Q: What does r2SCAN+rVV10 give for ClHgInSe (space group P3m1, trigonal)?
A: The selenium 4p band centre (filled states only, valence band top at zero) is -3.15 eV, the number of electrons in occupied 3p states per Cl atom is 5.4 and the chlorine 3p band centre (filled states only, valence band top at zero) is -2.74 eV.

Task: estimate the r2SCAN+rVV10 result for the rubidium strontium lead bromide Rb2SrPbBr6 (space group P21/c, monoclinic).
Answer: bromine 4p band centre (filled states only, valence band top at zero) -1.24 eV

Q: What does r²SCAN give for AgPS4Zn (space group I-4, tetragonal)?
A: The sulfur 3p band centre (filled states only, valence band top at zero) is -2.95 eV.

Task: estimate the r²SCAN result for AsPSiZn (space group I212121, orthorhombic).
Answer: arsenic 4p band centre (filled states only, valence band top at zero) -2.96 eV, number of electrons in occupied 3p states per P atom 4.1 and phosphorus 3p band centre (filled states only, valence band top at zero) -3.33 eV

Task: estimate the r2SCAN+rVV10 result for H2I3Tl (space group C2/c, monoclinic).
Answer: iodine 5p band centre (filled states only, valence band top at zero) -1.48 eV

Task: estimate the r2SCAN+rVV10 result for the potassium strontium protactinium selenide K2SrPaSe4 (space group P2/m, monoclinic).
Answer: selenium 4p band centre (filled states only, valence band top at zero) -2.69 eV

Q: What does r2SCAN+rVV10 give for Cs2TlCl3 (space group R-3c)?
A: The chlorine 3p band centre (filled states only, valence band top at zero) is -1.53 eV.

Task: estimate the r2SCAN+rVV10 result for the calcium indium arsenide Ca3In2As4 (space group Pnnm, orthorhombic).
Answer: arsenic 4p band centre (filled states only, valence band top at zero) -2.24 eV

Q: What does r2SCAN+rVV10 give for the strontium mercury protactinium bromide SrHgPaBr6 (space group P-31c, trigonal)?
A: The bromine 4p band centre (filled states only, valence band top at zero) is -3.43 eV.

Task: estimate the r2SCAN+rVV10 result for monoclinic MnS4Sb2.
Answer: sulfur 3p band centre (filled states only, valence band top at zero) -3.42 eV

Q: What does r²SCAN give for Ga2HgS3Se (space group P1, triclinic)?
A: The selenium 4p band centre (filled states only, valence band top at zero) is -1.95 eV, the number of electrons in occupied 3p states per S atom is 4.7 and the sulfur 3p band centre (filled states only, valence band top at zero) is -2.29 eV.

Q: What does r2SCAN+rVV10 give for Tl2BaSnSe4 (space group I-42m)?
A: The tin 5s band centre (filled states only, valence band top at zero) is -8.38 eV, the number of electrons in occupied 5p states per Sn atom is 2.1, the number of electrons in occupied 4p states per Se atom is 4.7 and the selenium 4p band centre (filled states only, valence band top at zero) is -2.52 eV.

Q: What does r2SCAN+rVV10 give for TlAg2AuBr8 (space group P-1)?
A: The gold 5d band centre (filled states only, valence band top at zero) is -4.07 eV, the number of electrons in occupied 4p states per Br atom is 5.3 and the bromine 4p band centre (filled states only, valence band top at zero) is -2.09 eV.

Task: estimate the r2SCAN+rVV10 result for GaMo4Te8 (space group F-43m).
Answer: tellurium 5s band centre (filled states only, valence band top at zero) -11.44 eV, number of electrons in occupied 5p states per Te atom 4.1 and tellurium 5p band centre (filled states only, valence band top at zero) -3.12 eV

Q: What does r2SCAN+rVV10 give for Tl3Pm2ErTe6 (space group C2/m)?
A: The tellurium 5s band centre (filled states only, valence band top at zero) is -11.20 eV, the number of electrons in occupied 5p states per Te atom is 4.5 and the tellurium 5p band centre (filled states only, valence band top at zero) is -2.67 eV.

Q: What does r2SCAN+rVV10 give for the thallium silver cadmium chloride TlAg2CdCl8 (space group P2/m, monoclinic)?
A: The cadmium 4d band centre (filled states only, valence band top at zero) is -7.42 eV, the number of electrons in occupied 3p states per Cl atom is 5.5 and the chlorine 3p band centre (filled states only, valence band top at zero) is -2.47 eV.

Task: estimate the r²SCAN result for MnGa2Se4 (space group I-42m).
Answer: selenium 4p band centre (filled states only, valence band top at zero) -2.64 eV

Task: estimate the r2SCAN+rVV10 result for Br6Hg3Se2Zr (space group P21/c, monoclinic).
Answer: bromine 4p band centre (filled states only, valence band top at zero) -1.62 eV

Q: What does r2SCAN+rVV10 give for the barium tin iodide BaSnI4 (space group C2/m, monoclinic)?
A: The iodine 5p band centre (filled states only, valence band top at zero) is -1.72 eV.

Task: estimate the r2SCAN+rVV10 result for the lead gold chloride PbAu2Cl8 (space group I422, tetragonal).
Answer: chlorine 3p band centre (filled states only, valence band top at zero) -1.83 eV

Q: What does r2SCAN+rVV10 give for PPdRbSe4 (space group I4/mcm, tetragonal)?
A: The selenium 4p band centre (filled states only, valence band top at zero) is -2.55 eV.

Q: What does r2SCAN+rVV10 give for Br4Cl2Rb2Se (space group I4/mmm, tetragonal)?
A: The chlorine 3p band centre (filled states only, valence band top at zero) is -1.84 eV.

Q: What does r2SCAN+rVV10 give for the sodium barium gallium selenide NaBaGaSe3 (space group Pnma, orthorhombic)?
A: The selenium 4p band centre (filled states only, valence band top at zero) is -1.89 eV.

Q: What does r2SCAN+rVV10 give for As2CsSe4 (space group P-1, triclinic)?
A: The selenium 4p band centre (filled states only, valence band top at zero) is -2.37 eV.

Q: What does r2SCAN+U+rVV10 give for TlCuMnCl5 (space group C2/c)?
A: The manganese 3d band centre (filled states only, valence band top at zero) is -3.38 eV, the number of electrons in occupied 3p states per Cl atom is 5.5 and the chlorine 3p band centre (filled states only, valence band top at zero) is -2.75 eV.

Task: estimate the r2SCAN+rVV10 result for H2I3La (space group C2/m, monoclinic).
Answer: iodine 5p band centre (filled states only, valence band top at zero) -1.20 eV

Task: estimate the r2SCAN+rVV10 result for the rubidium thallium bromide Rb2TlBr5 (space group I4mm, tetragonal).
Answer: bromine 4p band centre (filled states only, valence band top at zero) -1.45 eV

Task: estimate the r2SCAN+rVV10 result for the barium zinc hafnium telluride Ba2ZnHfTe5 (space group Cmc21, orthorhombic).
Answer: tellurium 5s band centre (filled states only, valence band top at zero) -10.57 eV, number of electrons in occupied 5p states per Te atom 5.0 and tellurium 5p band centre (filled states only, valence band top at zero) -2.08 eV

Q: What does r2SCAN+rVV10 give for Rb4TlSbCl12 (space group P4/mmm)?
A: The antimony 5s band centre (filled states only, valence band top at zero) is -11.19 eV, the number of electrons in occupied 5p states per Sb atom is 2.2, the number of electrons in occupied 3p states per Cl atom is 5.5 and the chlorine 3p band centre (filled states only, valence band top at zero) is -1.87 eV.

Q: What does r²SCAN give for the gallium vanadium molybdenum sulfide GaVMo3S8 (space group R3m, rhombohedral)?
A: The molybdenum 4d band centre (filled states only, valence band top at zero) is -3.32 eV, the number of electrons in occupied 3p states per S atom is 4.4 and the sulfur 3p band centre (filled states only, valence band top at zero) is -3.95 eV.

Q: What does r2SCAN+rVV10 give for the potassium plutonium zirconium telluride K3Pu2ZrTe6 (space group C2/m, monoclinic)?
A: The zirconium 4d band centre (filled states only, valence band top at zero) is -2.87 eV, the number of electrons in occupied 5s states per Te atom is 1.7, the tellurium 5s band centre (filled states only, valence band top at zero) is -11.16 eV, the number of electrons in occupied 5p states per Te atom is 4.7 and the tellurium 5p band centre (filled states only, valence band top at zero) is -2.77 eV.

Q: What does r2SCAN+rVV10 give for AgAsSe3Sn (space group P21/m, monoclinic)?
A: The arsenic 4s band centre (filled states only, valence band top at zero) is -10.56 eV, the number of electrons in occupied 4p states per As atom is 2.8, the number of electrons in occupied 4p states per Se atom is 4.4 and the selenium 4p band centre (filled states only, valence band top at zero) is -2.95 eV.